Calculated properties

r2SCAN+SOC gives a neutral Rh vacancy in YRhPtSi2 (space group I-4m2) (25-atom cell, from the pure elements) (remark: doubtful: it includes the strain energy of another functional's geometry) a ΔE_f of 1.83 eV.